{"formula": "clean Cu(111)", "case": "surface Cu atom (bonded to 9 Cu, and to O of the adsorbate; 0.1 Å above the adsorbate-free surface's top heavy atom) beside reacted SOCl2 (split into OS (on Cu) and 2 × Cl (on Cu)), adsorbate coverage of 1.14 per nm²", "xc": "RPBE ΔSCF on r²SCAN+rVV10 geometries", "remark": "other products may be lower", "Cu 2p3/2 XPS peak position on a Fermi-referenced binding-energy scale calibrated with one measured line [eV]": 932.50, "XPS chemical shift of Cu 2p3/2 from the substrate component [eV]": -0.31}